Calculated properties

* Co₈Ir₃Rh₅ (P3m1, trigonal): rev-vdW-DF2 density of states within about 0.4 eV of the Fermi level 1.246 states/eV per atom, spin polarisation near the Fermi level -22.67 %, largest spin moment on one atom 1.763 μB
* Al₇Ni₅Rh₂ (P2/m, monoclinic), neutral antisite aluminum on the nickel sublattice (site 2 of 3), pure-element reservoirs, 28-atom supercell: LAK (remark: doubtful: it includes the strain energy of another functional's geometry) defect formation energy 1.43 eV
* TaVO5 (Pmc21): r²SCAN computed widest gap near the Fermi level 1.865 eV, computed gap between filled and empty levels 1.865 eV
* Rb2TiF5 (Immm): r²SCAN energy of formation -3.38 eV/atom
* Ca2Ti2SnO8 (C2/m): GGA-PBEsol volume 12.8 Å³/atom
* Mo₂Nb₃W₃ (R3̄m, rhombohedral): MS0 density of states within about 0.4 eV of the Fermi level 0.534 states/eV per atom
* MgScZr₂(110) slab (P4mm, tetragonal), 6.7 Å thick film: HSE03 work function 3.48 eV
* IrMg₄PtSi₂ (P6̄m2, hexagonal), neutral vacancy on the silicon sublattice (next to 3 Pt), pure-element reservoirs, 32-atom supercell: r²SCAN (remark: doubtful) defect formation energy 1.68 eV
* GeLaORh(100) slab (P4/nmm, tetragonal), 8.2 Å thick film: r²SCAN mean distance to the nearest neighbour 2.345 Å, distance between the film's outermost nuclei 6.337 Å, shortest distance between two atoms 2.288 Å
* B₄Co₂Ta (Immm, orthorhombic): optB86b-vdW (remark: doubtful: it includes the strain energy of another functional's geometry) energy of formation -0.54 eV/atom
* tetragonal BaO₄W, barium-site bismuth, site fraction 1/4: TASK net spin moment of the cell 1 μB, largest spin moment on one atom 0.489 μB
* Al₃Hf₁₂Ti (P4/mmm, tetragonal), neutral argon in an interstitial position, pure-element reservoirs, 32-atom supercell: r2SCAN+SOC (remark: doubtful: it includes the strain energy of another functional's geometry) defect formation energy 6.60 eV
* TaV5W6 (Immm), (001) surface, 13.0 Å film: HSE06 density of states within about 0.2 eV of the Fermi level 0.700 states/eV per atom
* NdY3S6 (P21/m), (010) surface, 5.9 Å film: GGA-PBEsol electron affinity 4.50 eV
* Ca₃Zn₄(010) slab (Immm, orthorhombic), 8.8 Å thick film: MACE-MPA-0 (machine-learned potential) surface energy 0.73 J/m2
* BaO₂Y₂ (I4/mmm, tetragonal): rev-vdW-DF2 density of states within about 0.2 eV of the Fermi level 0.636 states/eV per atom
* In₂S (R3̄m, rhombohedral), indium-site lead (3-fold site), site fraction 1/16: HSE06 (remark: doubtful: it includes the strain energy of another functional's geometry) substitution energy 0.38 eV
* AlBaPd₂ (R3̄m, rhombohedral), aluminum-site zinc, site fraction 1/8: AM05 (remark: doubtful: it includes the strain energy of another functional's geometry) substitution energy 0.59 eV
* Pt5Cu6Zn (Immm), (001) surface, 5.7 Å film: r2SCAN+D3(BJ)+SOC computed band gap 0.00 eV
* Cd₄SSe₂Te₂Zn (C2, monoclinic): GGA-PBEsol volume 28.5 Å³/atom
* BHf₂N₄Zr₃ (C2/m, monoclinic): r²SCAN volume 12.3 Å³/atom
* Ca2SF2 (I4/mmm): GGA-PBEsol (remark: doubtful: it relaxed to a cell whose proportions differ from the given one's by over 8%) computed band gap 3.19 eV
* O₂Ru (P4₂/mnm, tetragonal): optB88-vdW density of states within about 0.4 eV of the Fermi level 0.657 states/eV per atom
* PdZn₃ (I4/mmm, tetragonal): r²SCAN energy of formation -0.37 eV/atom
* Ru3Ir2NiAl2 (P4/mmm), (110) surface, 3.9 Å film: GGA-PBEsol surface energy 2.84 J/m2
* Cl₄Cs₂I₂Mo (I4/mmm, tetragonal), neutral vacancy on the cesium sublattice, 36-site supercell: GGA-PBEsol density of states within about 0.4 eV of the Fermi level 0.437 states/eV per atom, spin polarisation near the Fermi level 97.50 %, net spin moment of the cell 7 μB, largest spin moment on one atom 1.264 μB
* AsGa₃NSb(100) slab (Imm2, orthorhombic), 5.6 Å thick film: r²SCAN ionization energy 4.69 eV
* Mo₃NbS₆Se₂ (Pm, monoclinic), selenium-site antimony (next to 1 Mo and 2 Nb), site fraction 1/4: GFN1-xTB (tight binding) density of states within about 0.4 eV of the Fermi level 0.430 states/eV per atom
* GdVO4 (I41/a), (001) surface, 11.3 Å film: GGA-PBEsol mean distance to the nearest neighbour 1.816 Å, distance between the film's outermost nuclei 10.22 Å, shortest distance between two atoms 1.688 Å
* Ga₂GeTe(110) slab (I4̄2d, tetragonal), 4.2 Å thick film: HISS computed smallest direct gap 1.990 eV
* O₅RuW (Amm2, orthorhombic), oxygen-site phosphorus (next to 2 Ru and 1 W), site fraction 1/20: AM05 (remark: doubtful: it includes the strain energy of another functional's geometry) substitution energy 3.99 eV
* Mg14CuAl (P-6m2), neutral Cu interstitial, 48-atom cell: r²SCAN (remark: doubtful) density of states within about 0.4 eV of the Fermi level 0.323 states/eV per atom